DFT results

FeRh2Al3 [P-3m1, No. 164] / DFT-r2SCAN / crystallographic density Dx: 7.45 g cm⁻³ / E_coh: 5.22 eV/atom / DOS at EF: 0.201 per eV per atom